Within r2SCAN meta-GGA, interstitial Al in α-Al2O3 (space group R-3c) (charge +1) (remark: such values missed their lab check, which had only other elements) is found to have an initial-state Al 2p core-level shift ΔE$_{B}$ with respect to the perfect crystal for the atom at 0.0 Å from the defect centre of -0.78 eV, an initial-state Al 2p core-level shift ΔE$_{B}$ with respect to the perfect crystal for the atom at 2.2 Å from the defect centre of -2.02 eV, an initial-state Al 2p core-level shift ΔE$_{B}$ with respect to the perfect crystal for the atom at 2.4 Å from the defect centre of 0.66 eV and an initial-state Al 2p BE shift vs. the perfect crystal (avg. of 6 atoms, 2.9 Å from defect center) of 0.22 eV.